Computed values

Mg/N-terminated diamond(001) Schottky contact by r2SCAN -> interface energy 1.54 J/m²